Calculated properties

1. AlBeH5 (space group #4): r2SCAN ΔHf -0.1 eV/atom
2. ordered ZnTe0.25Se0.75 (space group #160), (11-20) surface plane: r²SCAN+rVV10 electron affinity Eea calculated with a semilocal XC functional 4.19 eV, ionisation energy I at the semilocal level 5.19 eV
3. CdClF (space group R-3m): r²SCAN+U, scaled to measurement Mn²⁺ emission energy (r2SCAN+U) 2.12 eV
4. B3 AlP, (110) surface plane, atoms: as cut: r²SCAN+rVV10 ionisation energy I at the semilocal level 5.34 eV, electron affinity Eea calculated with a semilocal XC functional 3.47 eV
5. BiPd6Sc (space group #123): r2SCAN calculated density 11.26 g/cc, decomposition energy (negative if stable) -4 meV/atom, E_coh per atom 4.42 eV/atom, D(EF) 0.23 per eV per atom
6. Pb2Ti3O8 (space group C2/m), neutral O vacancy: r2SCAN (remark: unsure) vacancy-induced Δμ_tot 0.00 Bohr magnetons
7. ZnSe2 (space group P-421m): an optimally tuned hybrid (PBE-based) tuned short-range exact-exchange mixing parameter 32.8 %, Wannier function spread (tuning orbital) 2.63 Å²
8. KO2Sn (space group #2): r2SCAN magnetic moment per atom 0.0 μB/atom
9. Nd5Te7 (space group #12), (001) surface plane: r2SCAN Ead (intact H2O, r2SCAN) -1.10 eV
10. B5CLa (space group #99): r2SCAN magnetic moment per atom 0.0 μB/atom
11. KBi2CuS4 (space group Cmc21), (130) surface: r²SCAN+rVV10 surface energy γ 0.4 J m⁻²
12. Co16Ru47Zn (space group Cm): r2SCAN calculated density 11.70 g/cc, decomposition energy (negative if stable) 133 meV/atom, E_coh per atom 5.70 eV/atom, D(EF) 0.93 per eV per atom